First-principles data

| Crystal | Case | Functional | Remark | Result |
|---|---|---|---|---|
| dimerized Si(100)-(2×1) with one terminal Si-F bond per dimer atom | etch step F2(g) → F (on a further Si) + F (on the site's own Sn and its neighbour Si), with the surface's Sn-Si parted (the first reaction of F2 near the Sn-Si back bond of (*Si)2(*SiF)SnF; Sn in place of the reacting Si atom), 1.18 nm² cell | r²SCAN+rVV10 | not checked against measurements | E_ads = E(surface + reactant) − E(surface) − E(reactant) -0.24 eV; reaction energy ΔEr (product relative to isolated reactants) -6.84 eV |
| clean AlN(000-1) 2x2, Al adatom model | reaction Al(CH3)3(g) → Al(CH3)2* + CH3* (dissociative adsorption; Al(CH3)2 goes to the N rest atom and CH3 to the Al adatom) at an adatom and the nearest rest atom (bare Al and bare N), 1.00 nm² cell | RPBE//r²SCAN+rVV10 | not checked against measurements | adsorption energy before reaction, E(adsorbed) − E(separated) -2.07 eV |
| (0001) face of beta-Si3N4 carrying 6.0 NH2 and 6.0 NH groups per square nanometer | etch step (*N)2TiF2 + HF(g) → (*N)TiF3 + *NH (HF breaking the Ti-N back bond; once the site has reacted with 1 HF; Ti in place of the reacting Si atom; the site also has a dative bond to *NH2), 1.50 nm² cell | rev-vdW-DF2//r²SCAN+rVV10 | not checked against measurements | E_ads = E(surface + reactant) − E(surface) − E(reactant) -0.83 eV |
| otherwise H-covered Al0.5Ga0.5N(0001) | reaction NH3(g) + CH3* → NH2* + CH4(g) (exchange with a surface group; the molecule's H atom bonds to the surface group's C atom, and the rest of the molecule stays on the surface) at a surface Ga atom, H on three top atoms in four, a neighbouring Ga bears H, 1.02 nm² cell | rev-vdW-DF2//r²SCAN+rVV10 | not checked against measurements; one random arrangement of the alloy | E(pre-reaction complex) − E(surface) − E(gas-phase reactant) -2.22 eV; reaction energy from separated reactants to separated products -1.07 eV; reaction energy ΔEr before product desorption, referenced to the separated reactants -1.35 eV; desorption energy of the gaseous byproduct 0.28 eV |